Computed values

compound; space group; functional; result
NdLi2Si2; P4/mmm, No. 123; DFT (PBE); "density 3.65 g/cm³; energy above competing phases 97 meV/atom; states at Fermi level 0.50 per eV per atom"
ReBaO3Cl3; P2_1, No. 4; DFT (r2SCAN); "density 4.38 g/cm³; energy above competing phases 19 meV/atom; cohesive energy 4.76 eV/atom"
LuLiTe2; P-42_1m, No. 113; r²SCAN+rVV10; "density 6.40 g/cm³; energy above competing phases 52 meV/atom; cohesive energy 4.21 eV/atom"
Sn19Al4Ba4; I-43m, No. 217; r²SCAN+rVV10; "density 5.65 g/cm³; cohesive energy 3.60 eV/atom; states at Fermi level 0.459 per eV per atom"
AlCaSi; C2/m, No. 12; DFT (r2SCAN); "density 2.44 g/cm³; energy above competing phases 35 meV/atom; cohesive energy 3.86 eV/atom; states at Fermi level 0.32 per eV per atom"
SBr4; Fdd2, No. 43; r²SCAN+rVV10; "density 4.13 g/cm³; energy above competing phases 92 meV/atom; cohesive energy 1.75 eV/atom"
LiCu2RhCl6; C2; r²SCAN+rVV10; "density 3.89 g/cm³; energy above competing phases -10 meV/atom; cohesive energy 3.42 eV/atom"
K3ScBi2; Ibam; DFT (r2SCAN); "density 3.82 g/cm³; energy above competing phases -50 meV/atom; cohesive energy 2.53 eV/atom"
γ-V2LiO5; -; r²SCAN+U; "density 3.39 g/cm³; energy above competing phases 20 meV/atom"
BiCaSr; I4/mmm, No. 139; DFT (r2SCAN); "density 5.13 g/cm³; energy above competing phases 98 meV/atom; cohesive energy 2.91 eV/atom; states at Fermi level 0.37 per eV per atom"
BaCO2F2; C2/m, No. 12; DFT (r2SCAN); "density 3.27 g/cm³; energy above competing phases 41 meV/atom; cohesive energy 5.58 eV/atom"
AuAg2Cs3; Immm, No. 71; DFT (PBE); "density 4.04 g/cm³; energy above competing phases 64 meV/atom; cohesive energy 1.75 eV/atom"
SnNa2O3; C2/m, No. 12; DFT (r2SCAN); "density 4.90 g/cm³; energy above competing phases -107 meV/atom; cohesive energy 4.25 eV/atom"
Zn2MnO3; P31m; r²SCAN+U; "density 5.25 g/cm³; energy above competing phases 10 meV/atom"
Zn2AuAg; Fm-3m, No. 225; DFT (r2SCAN); "density 11.66 g/cm³; energy above competing phases -5 meV/atom; cohesive energy 2.47 eV/atom; states at Fermi level 0.23 per eV per atom"
PSI3; P21/m; r²SCAN+rVV10; "density 4.04 g/cm³; energy above competing phases 44 meV/atom; cohesive energy 2.26 eV/atom"